According to r²SCAN, the 24 In atoms in InGaZnO4 with an amorphous structure (quenched sample no. 5, free of defects) (remark: such values missed their lab check, which had only other elements; a learned potential made the glass) has an absolute indium-115 quadrupolar coupling C_Q averaged over all indium atoms of 184 MHz, a mean absolute value of C_Q (e²qQ/h) for ¹¹⁵In in the 12 InO5 polyhedra of 178 MHz and a mean absolute value of C_Q (e²qQ/h) for ¹¹⁵In in the 11 InO6 polyhedra of 188 MHz. At the r²SCAN with semicore states level, the 28 In atoms in amorphous oxide with a metal composition of In:Ga:Zn = 2:2:1 (quenched sample no. 3, free of defects) (remark: such values missed their lab check, which had only other elements; a learned potential made the glass) shows an absolute indium-115 quadrupolar coupling C_Q averaged over all indium atoms of 218 MHz, a mean absolute value of C_Q (e²qQ/h) for ¹¹⁵In in the 6 InO5 polyhedra of 246 MHz and a mean absolute value of C_Q (e²qQ/h) for ¹¹⁵In in the 21 InO6 polyhedra of 202 MHz. At the r²SCAN level, the 7 In atoms in amorphous oxide with a metal composition of In:Ga:Zn = 1:3:6 (quenched sample no. 1, free of defects) (remark: such values missed their lab check, which had only other elements; a learned potential made the glass) shows an absolute indium-115 quadrupolar coupling C_Q averaged over all indium atoms of 182 MHz, a mean absolute value of C_Q (e²qQ/h) for ¹¹⁵In in the 3 InO5 polyhedra of 234 MHz and a mean absolute value of C_Q (e²qQ/h) for ¹¹⁵In in the 3 InO6 polyhedra of 115 MHz. At the HSE06 on r²SCAN geometries level, the 12 In atoms in amorphous oxide with a metal composition of In:Ga:Zn = 1:4:1 (quenched sample no. 2, free of defects) (remark: such values missed their lab check, which had only other elements; a learned potential made the glass) shows an absolute indium-115 quadrupolar coupling C_Q averaged over all indium atoms of 221 MHz, a mean absolute value of C_Q (e²qQ/h) for ¹¹⁵In in the 7 InO5 polyhedra of 248 MHz and a mean absolute value of C_Q (e²qQ/h) for ¹¹⁵In in the 4 InO6 polyhedra of 177 MHz. At the r²SCAN with semicore states level, an amorphous oxide with a metal composition of In:Ga:Zn = 4:2:3 (without defects) (remark: such values missed their lab check, which had only other elements; a learned potential made the glass) shows a ¹¹⁵In ⟨abs(C_Q)⟩ (mean over 6 quenched cells) of 216 MHz, a minimum over 6 quenched structures of the average absolute quadrupolar coupling C_Q for ¹¹⁵In of 200 MHz, a mean ¹¹⁵In NQCC magnitude (C_Q, highest of 6 quenched configurations) of 226 MHz and a scatter (1σ) of the mean size of the quadrupole coupling C_Q of ¹¹⁵In (over 6 quenched samples) of 9 MHz. At the r²SCAN level, the 24 In atoms in indium gallium oxide (amorphous, 1 In per 2 Ga) (quenched sample no. 1, free of defects) (remark: such values missed their lab check, which had only other elements; a learned potential made the glass) shows an absolute indium-115 quadrupolar coupling C_Q averaged over all indium atoms of 231 MHz, a mean absolute value of C_Q (e²qQ/h) for ¹¹⁵In in the 10 InO5 polyhedra of 243 MHz and a mean absolute value of C_Q (e²qQ/h) for ¹¹⁵In in the 11 InO6 polyhedra of 224 MHz. At the r²SCAN with semicore states level, amorphous In-Ga-Zn oxide (In:Ga:Zn = 2:1:2) (defect-free) (remark: such values missed their lab check, which had only other elements; a learned potential made the glass) shows a ¹¹⁵In ⟨abs(C_Q)⟩ (mean over 4 quenched cells) of 217 MHz, a minimum over 4 quenched structures of the average absolute quadrupolar coupling C_Q for ¹¹⁵In of 209 MHz, a mean ¹¹⁵In NQCC magnitude (C_Q, highest of 4 quenched configurations) of 226 MHz and a scatter (1σ) of the mean size of the quadrupole coupling C_Q of ¹¹⁵In (over 4 quenched samples) of 8 MHz. According to HSE06 on r²SCAN geometries, an amorphous oxide with a metal composition of In:Ga:Zn = 5:1:6 (without defects) (remark: such values missed their lab check, which had only other elements; a learned potential made the glass) has a ¹¹⁵In ⟨abs(C_Q)⟩ (mean over 4 quenched cells) of 209 MHz, a minimum over 4 quenched structures of the average absolute quadrupolar coupling C_Q for ¹¹⁵In of 193 MHz, a mean ¹¹⁵In NQCC magnitude (C_Q, highest of 4 quenched configurations) of 232 MHz and a scatter (1σ) of the mean size of the quadrupole coupling C_Q of ¹¹⁵In (over 4 quenched samples) of 18 MHz. At the r²SCAN with semicore states level, the 18 In atoms in amorphous oxide with a metal composition of In:Ga:Zn = 1:1:2 (quenched sample no. 6, free of defects) (remark: such values missed their lab check, which had only other elements; a learned potential made the glass) shows an absolute indium-115 quadrupolar coupling C_Q averaged over all indium atoms of 218 MHz, a mean absolute value of C_Q (e²qQ/h) for ¹¹⁵In in the 8 InO5 polyhedra of 244 MHz and a mean absolute value of C_Q (e²qQ/h) for ¹¹⁵In in the 10 InO6 polyhedra of 197 MHz. According to r²SCAN with semicore states, the 24 In atoms in amorphous oxide with a metal composition of In:Ga:Zn = 2:3:1 (quenched sample no. 1, free of defects) (remark: such values missed their lab check, which had only other elements; a learned potential made the glass) has an absolute indium-115 quadrupolar coupling C_Q averaged over all indium atoms of 220 MHz, a mean absolute value of C_Q (e²qQ/h) for ¹¹⁵In in the 11 InO5 polyhedra of 217 MHz and a mean absolute value of C_Q (e²qQ/h) for ¹¹⁵In in the 12 InO6 polyhedra of 223 MHz. At the HSE06 on r²SCAN geometries level, the 12 In atoms in amorphous oxide with a metal composition of In:Ga:Zn = 1:3:2 (quenched sample no. 2, free of defects) (remark: such values missed their lab check, which had only other elements; a learned potential made the glass) shows an absolute indium-115 quadrupolar coupling C_Q averaged over all indium atoms of 219 MHz, a mean absolute value of C_Q (e²qQ/h) for ¹¹⁵In in the 6 InO5 polyhedra of 234 MHz and a mean absolute value of C_Q (e²qQ/h) for ¹¹⁵In in the 6 InO6 polyhedra of 205 MHz. According to r²SCAN, indium gallium oxide (amorphous, 1 In per 1 Ga) (without defects) (remark: such values missed their lab check, which had only other elements; a learned potential made the glass) has a ¹¹⁵In ⟨abs(C_Q)⟩ (mean over 4 quenched cells) of 216 MHz, a minimum over 4 quenched structures of the average absolute quadrupolar coupling C_Q for ¹¹⁵In of 212 MHz, a mean ¹¹⁵In NQCC magnitude (C_Q, highest of 4 quenched configurations) of 219 MHz and a scatter (1σ) of the mean size of the quadrupole coupling C_Q of ¹¹⁵In (over 4 quenched samples) of 3 MHz. At the r²SCAN level, the 54 In atoms in amorphous In-Ga oxide (In:Ga = 3:1) (defect-free, quenched sample 1) (remark: such values missed their lab check, which had only other elements; a learned potential made the glass) shows an absolute indium-115 quadrupolar coupling C_Q averaged over all indium atoms of 198 MHz, a mean absolute value of C_Q (e²qQ/h) for ¹¹⁵In in the 20 InO5 polyhedra of 189 MHz and a mean absolute value of C_Q (e²qQ/h) for ¹¹⁵In in the 31 InO6 polyhedra of 203 MHz. At the HSE06 on r²SCAN geometries level, the 24 In atoms in amorphous oxide with a metal composition of In:Ga:Zn = 2:1:3 (quenched sample no. 2, free of defects) (remark: such values missed their lab check, which had only other elements; a learned potential made the glass) shows an absolute indium-115 quadrupolar coupling C_Q averaged over all indium atoms of 239 MHz, a mean absolute value of C_Q (e²qQ/h) for ¹¹⁵In in the 15 InO5 polyhedra of 244 MHz and a mean absolute value of C_Q (e²qQ/h) for ¹¹⁵In in the 8 InO6 polyhedra of 228 MHz. According to r²SCAN with semicore states, the 36 In atoms in amorphous oxide with a metal composition of In:Ga:Zn = 2:1:1 (quenched sample no. 7, free of defects) (remark: such values missed their lab check, which had only other elements; a learned potential made the glass) has an absolute indium-115 quadrupolar coupling C_Q averaged over all indium atoms of 200 MHz, a mean absolute value of C_Q (e²qQ/h) for ¹¹⁵In in the 3 InO4 polyhedra of 298 MHz, a mean absolute value of C_Q (e²qQ/h) for ¹¹⁵In in the 17 InO5 polyhedra of 190 MHz and a mean absolute value of C_Q (e²qQ/h) for ¹¹⁵In in the 16 InO6 polyhedra of 192 MHz. According to LAK on r²SCAN geometries, amorphous In-Ga-Zn oxide (In:Ga:Zn = 10:1:1) (defect-free) (remark: such values missed their lab check, which had only other elements; a learned potential made the glass) has a ¹¹⁵In ⟨abs(C_Q)⟩ (mean over 4 quenched cells) of 195 MHz, a minimum over 4 quenched structures of the average absolute quadrupolar coupling C_Q for ¹¹⁵In of 189 MHz, a mean ¹¹⁵In NQCC magnitude (C_Q, highest of 4 quenched configurations) of 199 MHz and a scatter (1σ) of the mean size of the quadrupole coupling C_Q of ¹¹⁵In (over 4 quenched samples) of 4 MHz. According to LAK on r²SCAN geometries, the 48 In atoms in amorphous oxide with a metal composition of In:Ga:Zn = 4:1:1 (quenched sample no. 1, free of defects) (remark: such values missed their lab check, which had only other elements; a learned potential made the glass) has an absolute indium-115 quadrupolar coupling C_Q averaged over all indium atoms of 193 MHz, a mean absolute value of C_Q (e²qQ/h) for ¹¹⁵In in the 3 InO4 polyhedra of 195 MHz, a mean absolute value of C_Q (e²qQ/h) for ¹¹⁵In in the 24 InO5 polyhedra of 197 MHz and a mean absolute value of C_Q (e²qQ/h) for ¹¹⁵In in the 21 InO6 polyhedra of 188 MHz. According to HSE06 on r²SCAN geometries, the 36 In atoms in amorphous oxide with a metal composition of In:Ga:Zn = 3:1:2 (quenched sample no. 4, free of defects) (remark: such values missed their lab check, which had only other elements; a learned potential made the glass) has an absolute indium-115 quadrupolar coupling C_Q averaged over all indium atoms of 232 MHz, a mean absolute value of C_Q (e²qQ/h) for ¹¹⁵In in the 16 InO5 polyhedra of 257 MHz and a mean absolute value of C_Q (e²qQ/h) for ¹¹⁵In in the 19 InO6 polyhedra of 204 MHz.